{"compound": "Sr2Rh4SnGe3", "space_group": "P-4m2", "method": "DFT (r2SCAN)", "formation energy [eV per atom]": -0.7}